r2SCAN meta-GGA predicts that Ga2Rh3Ti3 (space group R3m, no. 160) has a 4p orbital population per Ga atom (occupied states) of 2.5 and an occupied Ga 4p band center relative to the Fermi level of -3.77 eV. r2SCAN meta-GGA predicts that In3Ba7N2 (space group Cmmm, no. 65) has a 2p orbital population per N atom (occupied states) of 4.7 and an occupied N 2p band center relative to the Fermi level of -1.47 eV.